Computed values

Sc₂BiSe in P6₃/mmc | DFT (r2SCAN) | mean atomic volume: 24 Å³ per atom